Computed values

cubic Y3Co4Ga4 in I-43m; r2SCAN; volume dependence of the magnetic moment, ∂ln m/∂ln V: 4.29; bulk modulus −V(∂P/∂V): 91.6 GPa
rhombohedral La2YPt9 in R-3m; r2SCAN; real permittivity ε′ at 633 nm: -4.5; ε2 at 633 nm: 24
rhombohedral Na4CrRh3S8 in R-3m; r2SCAN; 3d orbital population per Cr atom (occupied states): 4.7; centroid of the occupied Cr 3d PDOS (E_VBM = 0): -2.09 eV; 4d orbital population per Rh atom (occupied states): 7.8; centroid of the occupied Rh 4d PDOS (E_VBM = 0): -2.31 eV; 3p orbital population per S atom (occupied states): 4.7; centroid of the occupied S 3p PDOS (E_VBM = 0): -3.12 eV
monoclinic Cd(NH3)2F2 in C2/m; r²SCAN+rVV10; DOS effective mass md* of the conduction band: 0.47 m_e; CB effective density of states at 300 K: 8e+18 per cm³; energy offset of the second conduction band from the first: 3.41 eV; hole eff. mass: 1.8 m_e; hole DOS effective mass: 3.5 m_e; VB effective density of states at 300 K: 1.6e+20 per cm³
tetragonal Na6CrCl8 in I4/mmm; r²SCAN+U; ΔE_hull: 2 meV per atom; ρ: 2.27 g/cm^3
hexagonal LaIrSb in P-62m, iridium-193 Mössbauer spectra; r2SCAN; site-averaged isomer shift δIS (rel. to Ir metal): 0.01 mm/s
orthorhombic BaAgAuZn2 in Imm2; r2SCAN; dip position in the reflection spectrum: 540 nm; dip reflectance: 61 %
RbSrTiCl6 in Cc; r²SCAN+U+rVV10; VB effective density of states at 300 K: 2.9e+20 per cm³; splitting between the top valence band and the next same-spin band: 0.00 eV; splitting between the highest spin-up and highest spin-down valence states: 1.78 eV
tetragonal PdPt7Si2 in I4/mmm; r2SCAN; imaginary dielectric function ε2 (interband only) at 0.5 eV: 93; imaginary dielectric function ε2 (interband only) at 0.75 eV: 58; imaginary dielectric function ε2 (interband only) at 1 eV: 39; imaginary dielectric function ε2 (interband only) at 1.25 eV: 29; imaginary dielectric function ε2 (interband only) at 1.5 eV: 26; imaginary dielectric function ε2 (interband only) at 2 eV: 17
orthorhombic Mg3In2Ga in Cmmm; r2SCAN; 4p orbital population per Ga atom (occupied states): 2.8; occupied Ga 4p band center relative to the Fermi level: -2.92 eV
orthorhombic LaIrPt in Imma; r2SCAN; plasma energy: 3.74 eV; root-mean-square Fermi velocity: 4.07 ×10⁵ m/s; λ × ρ0: 15.0 ×10⁻¹⁶ Ω m²; lowest free-carrier plasma energy: 3.57 eV; largest intraband plasma frequency: 3.99 eV; ρλ along the most favorable axis: 13.8 ×10⁻¹⁶ Ω m²
rhombohedral Y2NS in R3m; HSE06; max. abs. magnetic moment per Y atom (within atomic spheres): 0.16 μ_B